formula, case, functional, remark, result
low-cristobalite SiO₂ (101) facet terminated by single silanols at 4.9/nm², "C atom (in C13H17HfO; bonded to 3 H and C; one of 2 alike) of the adsorbed product of the step O-H* + Hf(MeCp)2Me(OMe) → O-Hf(MeCp)2(OMe)* + CH4, adsorption density 0.61 nm⁻²", r2SCAN ΔSCF on r2SCAN+rVV10 geometries, "its lab check passed, but had no case like this; the product may have lower forms", "core-level C 1s binding energy (from the vacuum level of the adsorbate-free surface, calibrated to one measured line) 290.26 eV"
adsorbate-free Ru(0001), "C atom (bonded to 3 H and N; C-N 1.45 Å; one of 4 alike) of intact adsorbed Sn(NMe2)4, adsorption density 0.99 nm⁻²", PBEsol ΔSCF on r2SCAN+rVV10 geometries, "its lab check passed, but had no case like this; partly dissociated, with a bond stretched by over 18%; at best metastable, as a reacted form is lower", "core-level C 1s binding energy (from the Fermi level, calibrated to one measured line) 284.75 eV"